- H-saturated Si(100)-2×1 (two H per dimer, one on each Si), band of the antisymmetric C-H stretch of CH3 bonded to Si (6 modes per cell) at the reacting site after the step Si-H* + SiMe3Cl → Si-SiMe3* + HCl, A_cell = 1.2 nm²: rev-vdW-DF2 (remark: the product may have lower forms) avg. bond length (stretching bonds) 1.103 Å
- hydroxylated (101) face of α-cristobalite SiO2 with 4.9 OH nm⁻² present as single silanols, band of the O-H stretch of weakly hydrogen-bonded OH bonded to Si (one mode per cell) at the reacting site after the step O-H* + GaMe3 → O-GaMe2* + CH4, A_cell = 1.6 nm²: rev-vdW-DF2 (remark: the product may have lower forms) avg. bond length (stretching bonds) 0.986 Å